Simulation summary

- chalcopyrite CuGaS2 in I-42d, Te substituting for Cu, 1 in 8: GGA-PBEsol substitution energy 3.16 eV
- anti-CdI2-type tantalum hemicarbide, Ta-site Sn, substituted fraction x = 1/18: GGA-PBEsol substitution energy 3.29 eV